Crystal & System & Method & Remark & Total gallium spin population [electrons] & Total oxygen spin population [electrons] & Total tellurium spin population [electrons] \\
\hline
monoclinic gallium sesquioxide & substitutional Te impurity at the O site, charge +1, spin 1/2, on the O site with 3 Ga at a mean 1.91 Å, about Cs symmetry & HSE06 hybrid DFT & this charge is never the stable one & 0.07 & 0.37 & 0.56 \\